First-principles data

ωB97M-V//ωB97X-D3(BJ) predicts that the gas-phase dissociative ionization e⁻ + MoH(CO)5 → Mo(CO)5 + H⁺ + 2 e⁻ (remark: not checked against measurements) has a thermochemical threshold at 0 K of 15.18 eV. B2GP-PLYP-D3(BJ)//ωB97X-D3(BJ) gives the gas-phase dissociative ionization e⁻ + SnH3(NHtBu) → SnH2(NHtBu)⁺ + H + 2 e⁻ (remark: not checked against measurements) a thermochemical threshold at 0 K of 9.43 eV. B2GP-PLYP-D3(BJ)//ωB97X-D3(BJ) gives the gas-phase ion-pair formation e⁻ + InMe2(CF3) → InMe(CF3)⁺ + CH3⁻ + e⁻ (remark: not checked against measurements) a thermochemical threshold at 0 K of 9.46 eV. ωB97M-V//ωB97X-D3(BJ) gives the gas-phase ion-pair formation e⁻ + BuPO3H2 → CH3CH2CH2CH2PO2OH⁺ (rearranged) + H⁻ + e⁻ (parent molecule: butylphosphonic acid) (remark: not checked against measurements) a thermochemical threshold at 0 K of 11.44 eV. PBE0-D3(BJ)//ωB97X-D3(BJ) predicts that Cl⁻ formation from gaseous TiClBr3 by electron-induced ion-pair dissociation, leaving TiBr3⁺ (remark: not checked against measurements) has a thermochemical threshold at 0 K of 8.97 eV. CCSD(T)//ωB97X-D3(BJ) predicts that the gas-phase reaction e + SiI4 → SiI3 + I⁺ + 2e (remark: not checked against measurements) has a thermochemical threshold at 0 K of 12.98 eV. CCSD(T)//ωB97X-D3(BJ) predicts that the gas-phase dissociative ionization e⁻ + PbO → Pb⁺ + O + 2 e⁻ (remark: not checked against measurements; some of this molecule's thresholds have a large triples correction) has a thermochemical threshold at 0 K of 11.18 eV. r2SCAN-D4//ωB97X-D3(BJ) predicts that dissociative electron capture by gaseous SiFBr2I to give SiFBrI + Br⁻ (remark: not checked against measurements) has a thermochemical threshold at 0 K of 0.44 eV.